Computed values

A surface Ga atom (bonded to 3 N, and to O of the adsorbate; 0.1 Å below the adsorbate-free surface's top heavy atom) beside intact adsorbed H2O2 on bare, unpassivated (10-10) GaN (at a coverage of 1.01/nm²) was studied in PBEsol ΔSCF on r2SCAN+rVV10 geometries (remark: its lab check passed, but had no case like this; its calibration, in a metal, may not carry over; at best metastable, as a reacted form is lower), where its Ga 2p3/2 binding energy (referenced to the vacuum level of the adsorbate-free surface, calibrated to one measured line) equals 1121.93 eV.